Computed values

With CCSD(T)//ωB97X-D3(BJ), we obtain for the gas-phase dissociation TiCpH2 → TiH2 + Cp (remark: not checked against measurements) a bond dissociation energy (BDE) at 0 K of 4.43 eV. Calculations on AlH3(AsH3) → AlH3 + AsH3 (gas phase) with PBE0-D3(BJ)//ωB97X-D3(BJ) (remark: not checked against measurements) yield a bond dissociation energy (BDE) at 0 K of 0.53 eV.